DFT results

Within r2SCAN, HoRh6GeSi3 in P-6m2, no. 187 is found to have a formation energy of -0.96 eV/atom. Na5AgO4 in C2/m was studied in r2SCAN, where its formation energy equals -1.19 eV/atom. Ag16BiGa7Al8S32 in I-4 was studied in r²SCANh, where its formation energy equals -0.78 eV/atom. Within r2SCAN, MoGeAs in C2/m is found to have a formation energy of -0.16 eV/atom. Within r2SCAN, Zn12Ti23SnO60 in Cm is found to have a formation energy of -2.74 eV/atom. Sr3Fe2O4Cl2 in I4/mmm, no. 139 was studied in r2SCAN, where its formation energy equals -2.41 eV/atom. Within r2SCAN, Zr3NbN4 in Pm-3m, no. 221 is found to have a formation energy of -1.72 eV/atom. Within r²SCAN+rVV10, Ag2MgSiTe4 in I-42m, no. 121 is found to have a formation energy of -0.29 eV/atom. Within r²SCAN+rVV10, Cd2SbBr in I-42d is found to have a formation energy of -0.36 eV/atom. In2Sn3S7 in P21/m was studied in r2SCAN, where its formation energy equals -0.56 eV/atom. Ho2FeAl8 in P4/mmm, no. 123 was studied in r2SCAN, where its formation energy equals -0.39 eV/atom. Hg-1212 (Hg-1212) was studied in r2SCAN, where its formation energy equals -1.89 eV/atom. wurtz-stannite Li2CdSiS4 was studied in r2SCAN, where its formation energy equals -1.14 eV/atom. AgCd8Zn7Sn16Sb32 in P-4, no. 81 was studied in r²SCAN+rVV10, where its formation energy equals -0.05 eV/atom. Experimentally, TiN (Fm-3m) has a formation enthalpy of -80.5 kcal/mol (face-centred cubic). rock-salt TiN in Fm-3m was studied in LDA, where its formation energy equals -2.15 eV/atom. Within r²SCAN+rVV10, Ba4InSbO8 in Cmmm is found to have a formation energy of -2.64 eV/atom. AgMoO2(AsO4) in P212121, no. 19 was studied in r2SCAN, where its formation energy equals -1.47 eV/atom. Within r2SCAN, Rh5Sn3 in Pbam, no. 55 is found to have a formation energy of -0.40 eV/atom. CaCu16Hg7Ge8S32 in Cm, no. 8 (NM calculation) was studied in r²SCANh, where its formation energy equals -0.47 eV/atom. Within vdW-DF3-opt2, Tb2NCl2 in P-3m1 is found to have a formation energy of -2.20 eV/atom. Co2AlO4 in Imma, no. 74 was studied in r2SCAN, where its formation energy equals -2.04 eV/atom. LiScTe2 in P-3m1, no. 164 was studied in r²SCAN+rVV10, where its formation energy equals -1.40 eV/atom. YPt2Sn in P63/mmc, no. 194 was studied in r²SCAN+rVV10, where its formation energy equals -1.08 eV/atom. Within r2SCAN, ErWC2 in R-3m is found to have a formation energy of -0.34 eV/atom. Within r2SCAN, zirconium nitride fluoride in P21/c, no. 14 is found to have a formation energy of -2.85 eV/atom. Within r2SCAN, Co6Pd5 in P-1, no. 2 is found to have a formation energy of 0.06 eV/atom. Within r²SCAN+rVV10, BiCd2O2(AsO4) in Cmc21, no. 36 is found to have a formation energy of -1.46 eV/atom. hafnium(IV) nitride in I4/mmm, no. 139 was studied in r2SCAN, where its formation energy equals -1.66 eV/atom. SrPt4Si4 in I422, no. 97 was studied in r2SCAN, where its formation energy equals -0.87 eV/atom. Within r2SCAN, Nb5Re in Cmmm, no. 65 is found to have a formation energy of -0.14 eV/atom. Within r2SCAN, Ta4CoNi in I422 is found to have a formation energy of -0.22 eV/atom. Within r2SCAN, AgCu2PS4 in Pmn21, no. 31 is found to have a formation energy of -0.34 eV/atom.